Computed values

With GW (G₀W₀@PBE), we obtain for rock-salt magnesium monosulfide [Fm-3m] a calculated smallest valence-to-conduction band gap at the same k-point of 5.060 eV.